formula & case & functional & remark & specific resistance (resistance × area) [fΩ m²] & mean reflection coefficient for electrons [%] & conductance per area from the Landauer formula [×10¹⁵ S/m²] \\
\hline
the Σ81 (778)[1-10] symmetric tilt grain boundary in bcc Ta & - & LAK + Landauer transport & the same calculation in r2SCAN missed its lab check; a lower structure may exist; may depend on the cell's size & 1.27 & 67.4 & 0.5327 \\
Σ3 (110) twist grain boundary in rock-salt HfN & - & LAK + Landauer transport & the same calculation in r2SCAN missed its lab check on pure metals' clean boundaries & 2.44 & 73.7 & 0.3019 \\
body-centred cubic W(001) / O / body-centred cubic W(001) stack with O at 3.3 × 10¹⁴ cm⁻² & bottom layer named first, in-plane close-packed directions parallel & LAK + Landauer transport & the same calculation in r2SCAN missed its lab check on sharp joins of pure metals; an idealized interface & 0.589 & 31.4 & 0.5323 \\
(50$\bar{5}$1) twin grain boundary in WC-structured TaN & - & LAK + Landauer transport & the same calculation in r2SCAN missed its lab check on pure metals' clean boundaries; a lower structure may exist; sensitive to the cell, as the crystal has few channels & 94.4 & 73.0 & 0.007725 \\